displacement of H₂O from [In(H₂O)₆]³⁺ by C₂H₃N₃ to form [In(C₂H₃N₃)(H₂O)₅]³⁺ in aqueous solution, ligand, in any protonation state: 1,2,4-triazole | ωB97M-V/SMD//B3LYP-D4 with 12 explicit outer waters (remark: this method missed its lab check; the method's mean absolute error on like measurements is 1.8 log units; a structure keeps a stray imaginary mode) | log K for binding at 25 °C 2.1 | standard Gibbs free energy of reaction at 25 °C -11.8 kJ mol⁻¹
reaction [Au(H₂O)₂]⁺ + NO₃⁻ ⇌ [Au(NO₃)(H₂O)] + H₂O in water, ligand, in any protonation state: nitrate | ωB97M-V/SMD//B3LYP-D4 with 12 explicit outer waters plus a DLPNO-CCSD(T) correction found without them (remark: the same calculation in ωB97M-V/SMD missed its lab check; the method's mean absolute error on like measurements is 2.3 log units) | log K for binding at 25 °C 1.6